Formula & Case & Theory & Remark & Dopant–vacancy pair binding energy, adjacent Ti vacancy, positive if attractive [eV] & Activation energy of the vacancy hop relative to that of Ti itself (difference in barriers minus vacancy binding) [eV] \\
\hline
Bi substituted at the Ti position in non-crystalline Ti$_{38}$B$_{25}$N$_{37}$ & sample mean, one value per site & RPBE on r2SCAN geometries & not checked against measurements; a learned potential made the glass; some hops differ from the host atom's; only 2 sites gave a value; sites were chosen for an easy hop of the host's atom & 0.59 & -1.28 \\